We ran MACE-MPA-0 (machine-learned potential) on NaZr2AsTe2 (R-3m) (remark: without LO-TO splitting) and found that its highest phonon wavenumber at q = 0 (without LO–TO splitting) is 233 cm-1. We ran HSE03 on YTiN2 (R-3m) (remark: without LO-TO splitting) and found that its highest phonon wavenumber at q = 0 (without LO–TO splitting) is 600 cm-1. We ran DFT (PBEsol) on W4Nb3Mo (Cm) (+0.75% biaxial strain in the (001) plane) (remark: without LO-TO splitting) and found that its highest phonon wavenumber at q = 0 (without LO–TO splitting) is 275 cm-1. We ran r2SCAN meta-GGA on BaCd2S3 (Immm) (remark: without LO-TO splitting) and found that its highest phonon wavenumber at q = 0 (without LO–TO splitting) is 261 cm-1. When MgPd2Al (Fm-3m) is calculated with PET-OMAD-S (machine-learned potential) (remark: without LO-TO splitting), the highest phonon wavenumber at q = 0 (without LO–TO splitting) is 305 cm-1. We ran rigid-ion Morse (force field) on CaAl2O4 (P21/m) (under biaxial strain of +1.6% in the (001) plane) (remark: without LO-TO splitting) and found that its highest phonon wavenumber at q = 0 (without LO–TO splitting) is 820 cm-1. We ran HSE12s on Ca2GaSn (P4/mmm) (remark: without LO-TO splitting) and found that its highest phonon wavenumber at q = 0 (without LO–TO splitting) is 208 cm-1. When CdIn2SiN4 (I-42m) is calculated with DFT-LDA (remark: without LO-TO splitting), the highest phonon wavenumber at q = 0 (without LO–TO splitting) is 784 cm-1.